- amorphous Al₂O₃ surface at a coverage of 7.2 OH per nm², surface O atom (bonded to 3 Al, and to Hf of the adsorbate; 1.7 Å below the adsorbate-free surface's top heavy atom) beside intact adsorbed HfBr4, coverage 0.90 per nm²: r2SCAN ΔSCF on r2SCAN+rVV10 geometries (remark: its lab check passed, but had no case like this; one small patch, and a learned potential made the glass; the surface is metastable, as it has a lower form; a bond of the surface opens) BE(O 1s) relative to E_vac of the surface prior to adsorption (single-line experimental calibration) 535.93 eV, XPS chemical shift of O 1s from the substrate component -0.10 eV, O 1s core-level shift excluding final-state screening, relative to the same line of the substrate 0.17 eV, final-state contribution to the O 1s core-level shift relative to the substrate peak -0.27 eV
- hydroxylated monoclinic HfO₂ (1̄11) facet with 2.3 terminal OH and 2.3 μ-OH groups per nm², O atom (bonded to C, and to Hf of the surface; O-C 1.27 Å, O-surface Hf 2.20 Å) of intact adsorbed CoCp(CO)2, coverage 0.76 per nm²: r2SCAN ΔSCF on r2SCAN+rVV10 geometries (remark: its lab check passed, but had no case like this; a bond of the surface opens) BE(O 1s) relative to E_vac of the surface prior to adsorption (single-line experimental calibration) 536.48 eV, XPS chemical shift of O 1s from the substrate component 1.28 eV, O 1s core-level shift excluding final-state screening, relative to the same line of the substrate 0.75 eV, final-state contribution to the O 1s core-level shift relative to the substrate peak 0.53 eV
- dried amorphous SiO2, with strained, exposed Si and 1.4 free OH per nm², O atom (bonded to H and C; donating an H bond to O) of intact adsorbed EtCOOH, coverage 0.69 per nm²: PBEsol ΔSCF on r2SCAN+rVV10 geometries (remark: its lab check passed, but had no case like this; one small patch, and a learned potential made the glass; the surface is metastable, as it has a lower form; at best metastable, as a reacted form is lower) BE(O 1s) relative to E_vac of the surface prior to adsorption (single-line experimental calibration) 539.79 eV, XPS chemical shift of O 1s from the substrate component 1.62 eV
- TiN(001)–amorphous HfO₂–TiN(001) junction with O added at an areal density of 5.2 nm⁻², O atom (bonded to 3 Hf at 2.05 to 2.09 Å; 4.1 Å into the amorphous HfO2 from the electrode's outer plane) in a stack: r2SCAN ΔSCF (remark: atoms' shifts narrowly missed their lab check; one small model of the interface; the stack has a lower, rebuilt form; the oxide's binding energies are probably too high) O 1s binding energy relative to the Fermi level, calibrated to one measured line 529.92 eV
- Mo(110), with half a layer of O in threefold hollows (2×1), O atom (bonded to H and C, and to 2 Mo of the surface) of intact adsorbed EtOH, coverage 0.89 per nm²: r2SCAN ΔSCF on r2SCAN+rVV10 geometries O 1s binding energy (referenced to the Fermi level, calibrated to one measured line) 533.88 eV
- amorphous HfO₂ layer between (001)-oriented TaN electrodes, O atom (bonded to 1 Ta at 2.12 Å and 3 Hf at 2.17 to 2.22 Å; 2.0 Å into the amorphous HfO2 from the electrode's outer plane) in a stack: LAK ΔSCF on r2SCAN geometries (remark: atoms' shifts narrowly missed their lab check; one small model of the interface; the oxide's binding energies are probably too high) O 1s binding energy relative to the Fermi level, calibrated to one measured line 531.64 eV
- gaseous tetraethoxygermane (Ge(OEt)4), O atom (bonded to C and Ge; one of 4 alike), isolated molecule: r2SCAN ΔSCF on r2SCAN+rVV10 geometries O 1s binding energy (referenced to the vacuum level, calibrated to one measured line) 537.37 eV, O 1s BE shift from O with 2 bonded H neighbors in H₂O vapor -2.53 eV, O 1s XPS shift due to initial-state effects, relative to O with 2 bonded H neighbors in H₂O vapor -0.19 eV, final-state contribution to the O 1s core-level shift relative to O bonded to 2 H in gas-phase H₂O -2.34 eV
- Ir(111)-(2×2)-O (θ = 1/4, fcc sites), surface O atom (bonded to Ir, and to C of the adsorbate; 0.8 Å above the adsorbate-free surface's top heavy atom) beside intact adsorbed hexafluorobutadiene, coverage 0.98 per nm²: r2SCAN ΔSCF on r2SCAN+rVV10 geometries (remark: its lab check passed, but had no case like this; at best metastable, as a reacted form is lower; a bond of the surface opens) O 1s binding energy (referenced to the Fermi level, calibrated to one measured line) 530.58 eV
- Si-terminated bare CoSi₂(111) surface (outermost trilayer Si-Co-Si), O atom (bonded to 2 H, and to Si of the surface) of intact adsorbed H2O, coverage 0.91 per nm²: RPBE ΔSCF on r2SCAN+rVV10 geometries (remark: its lab check passed, but had no case like this) O 1s binding energy (referenced to the Fermi level, calibrated to one measured line) 534.02 eV
- bare NiAl(110), O atom (bonded to H and C) of intact adsorbed acetic acid, coverage 1.08 per nm²: r2SCAN ΔSCF on r2SCAN+rVV10 geometries (remark: its lab check passed, but had no case like this; at best metastable, as a reacted form is lower) O 1s binding energy (referenced to the Fermi level, calibrated to one measured line) 533.68 eV
- Si(100)-(2×1), with one OH and one H on each dimer, and every OH on the same side of the row, surface O atom (bonded to H and Si, and to B of the adsorbate; donating an H bond to O; 0.1 Å below the adsorbate-free surface's top heavy atom) beside intact adsorbed BCl3, coverage 0.85 per nm²: PBEsol ΔSCF on r2SCAN+rVV10 geometries (remark: its lab check passed, but had no case like this; at best metastable, as a reacted form is lower) BE(O 1s) relative to E_vac of the surface prior to adsorption (single-line experimental calibration) 538.11 eV
- amorphous Si₃N₄ with areal densities of 4.3 × 10¹⁴ NH₂/cm² and 4.3 × 10¹⁴ NH/cm², O atom (in CO2; bonded to C, and to Si of the surface) of reacted CO2 (turned into CH2NO2 (with NH2 from the slab, on Si)), coverage 0.86 per nm²: r2SCAN ΔSCF on r2SCAN+rVV10 geometries (remark: its lab check passed, but had no case like this; one small patch, and a learned potential made the glass; the surface is metastable, as it has a lower form; other products may be lower) BE(O 1s) relative to E_vac of the surface prior to adsorption (single-line experimental calibration) 537.04 eV
- amorphous InGaZnO₄ surface at a coverage of 6.9 OH per nm², O atom (in ClMoO2; bonded to Mo; accepting an H bond from O; one of 2 alike) of reacted MoO2Cl2 (split into ClMoO2 (on O) and Cl (on Ga)), coverage 0.86 per nm²: r2SCAN ΔSCF on r2SCAN+rVV10 geometries (remark: its lab check passed, but had no case like this; one small patch, and a learned potential made the glass; the surface is metastable, as it has a lower form; other products may be lower) BE(O 1s) relative to E_vac of the surface prior to adsorption (single-line experimental calibration) 536.02 eV, XPS chemical shift of O 1s from the substrate component 1.48 eV, O 1s core-level shift excluding final-state screening, relative to the same line of the substrate 1.37 eV, final-state contribution to the O 1s core-level shift relative to the substrate peak 0.11 eV
- OH-terminated β-Ga₂O₃(010) with 5.8 terminal and 5.8 bridging hydroxyls per nm², surface O atom (bonded to H and Ga, and to Hf of the adsorbate; accepting an H bond from O; 0.7 Å below the adsorbate-free surface's top heavy atom) beside the adsorbed product of the step O-H* + Hf(NMe2)4 → O-Hf(NMe2)3* + HNMe2, coverage 0.73 per nm²: HSE06 ΔSCF on r2SCAN+rVV10 geometries (remark: its lab check passed, but had no case like this; the product may have lower forms) BE(O 1s) relative to E_vac of the surface prior to adsorption (single-line experimental calibration) 536.36 eV, XPS chemical shift of O 1s from the substrate component 0.60 eV